r2SCAN meta-GGA gives PdAu3Al (space group C2/m) a plasma energy of 5.59 eV, a root-mean-square Fermi velocity of 8.29 ×10⁵ m/s, an interconnect figure of merit ρλ of 14.0 ×10⁻¹⁶ Ω m², a lowest Drude plasma frequency of 5.27 eV, a largest intraband plasma frequency of 5.75 eV and a best-axis ρλ of 12.1 ×10⁻¹⁶ Ω m². r2SCAN meta-GGA predicts that Mg4SnSb (space group P4/mmm) has a plasma energy of 4.86 eV, a root-mean-square Fermi velocity of 7.68 ×10⁵ m/s, an interconnect figure of merit ρλ of 16.6 ×10⁻¹⁶ Ω m², a lowest Drude plasma frequency of 4.69 eV, a largest intraband plasma frequency of 4.94 eV and a best-axis ρλ of 16.0 ×10⁻¹⁶ Ω m².